Simulation summary

crystal	case	functional	remark	result
Si vacancy near the interface of nitrided SiO2 on the polar faces of 4H-SiC	5.8 Å into the 4H-SiC from interface 1, the Si face, (0001), of 4H-SiC against nitrided SiO2, at a site bonded to 4 C	HISS	one site in one model; shallow levels aren't counted; the defect moves or rebonds away from this site; includes a wider rearrangement of the stack	equilibrium charge state for EF = E_VBM of 4H-SiC 2 e; stable charge state for EF at the 4H-SiC conduction band minimum -2 e
non-crystalline InGaZnO4 formed by cooling at 3 kelvin per picosecond	Ga atom (with a share of the trapped electrons; neighbours O at 1.86, 1.87 and 1.91 Å; nearest metal In at 2.64 Å; 2.58 Å from the defect) at an O vacancy holding one H (charge -1; as H on metal; the missing O was bonded to 1 In, 1 Ga and 1 Zn; nearest metals Zn at 1.7 Å, In at 2.0 Å, Ga at 2.6 Å, Ga at 3.4 Å and Ga at 3.6 Å)	r²SCAN	a learned potential made the glass; metals trap two of the electrons, and in HSE06 such forms are almost never as stable as charge +1	sphere-projected s population difference for the same atom (defective minus defect-free) 0.09
F-43m SiGe host with zinc incorporated at 3.12% of the silicon lattice positions (7.3×10²⁰ cm⁻³)	ordered alloy, periodically repeated neutral dopants, lattice constants fixed at the undoped r2SCAN values, no SOC	HSE06 on r2SCAN geometries	not checked against measurements	free holes per dopant 2; calculated band gap of the pristine host 1.091 eV
free-standing brookite TiO2 nanosheet with (210) faces and 4 cation layers	hkl in the 9.2 × 5.4 × 5.1 Å cell setting, 4 HF/73 Å² adsorbed on each face	one-shot HSE06 on r2SCAN+rVV10 orbitals and geometries	not checked against measurements; sensitive to the arrangement of H; one-shot gaps come out too wide in this compound; the k-mesh can miss a band edge	depth of the conduction band minimum below the vacuum level, averaged over both faces 4.05 eV; calculated band gap Eg (counting any surface states) 4.49 eV